Calculations on a (100)-oriented surface of Ta7Mo (I4/mmm, No. 139) (9.2 Å film) with EAM (force field) yield a surface formation energy of 2.03 J/m2.
With DFT-PBEsol, we obtain for Ti substituting for Nb in NbSi2 (P3112) (1 in 9) a ΔE_sub of -0.10 eV.